Calculated properties

At the HSE06 hybrid DFT level, monoclinic CeAsO$_{3}$ (space group P2$_{1}$/c, monoclinic) shows a theoretical energy gap of 3.83 eV. According to HSE06 hybrid DFT, orthorhombic BaEuSi (space group Pnma, orthorhombic) has a theoretical energy gap of 0.14 eV. According to HSE06 hybrid DFT, orthorhombic La$_{5}$Y$_{3}$O$_{12}$ (space group I2$_{1}$2$_{1}$2$_{1}$, orthorhombic) has a theoretical energy gap of 4.67 eV. According to HSE06 hybrid DFT, C14H12Cl2OS (space group P1) has a theoretical energy gap of 4.52 eV. At the r2SCAN+rVV10 level, monoclinic C$_{4}$H$_{8}$Cl$_{4}$O$_{2}$Re (space group C2/c, monoclinic) shows a theoretical energy gap of 1.26 eV. According to r2SCAN+rVV10, orthorhombic AgI$_{2}$Cl$_{4}$ (space group Imm2, orthorhombic) has a theoretical energy gap of 0.00 eV. According to HSE06 hybrid DFT, triclinic Mn$_{2}$OF$_{2}$ (space group P1, triclinic) has a theoretical energy gap of 2.73 eV. According to HSE06 hybrid DFT, orthorhombic Rb$_{2}$MnO$_{3}$ (space group Cmcm, orthorhombic) has a theoretical energy gap of 2.79 eV. At the HSE06 hybrid DFT level, orthorhombic Sr$_{3}$ScP$_{3}$ (space group Pnma, orthorhombic) shows a theoretical energy gap of 1.95 eV. According to HSE06 hybrid DFT, monoclinic Bi$_{2}$In$_{3}$O$_{8}$ (space group C2/m, monoclinic) has a theoretical energy gap of 0.00 eV. According to HSE06 hybrid DFT, monoclinic Rb$_{2}$CuAmCl$_{6}$ (space group C2/m, monoclinic) has a theoretical energy gap of 1.12 eV. According to HSE06 hybrid DFT, GaBF4 (space group Pnma) has a theoretical energy gap of 6.14 eV. According to r2SCAN meta-GGA, Sc2CuAl3 (space group P63/mmc) has a theoretical energy gap of 0.00 eV. According to GW (G₀W₀@r2SCAN), cubic Mg$_{2}$RuH$_{6}$ (space group Fm$\bar{3}$m, cubic) has a theoretical energy gap of 4.75 eV. According to HSE06 hybrid DFT, FrAsH (space group C2/m) has a theoretical energy gap of 1.04 eV. At the HSE06 hybrid DFT level, SnF4 (space group I41/amd) shows a theoretical energy gap of 5.73 eV.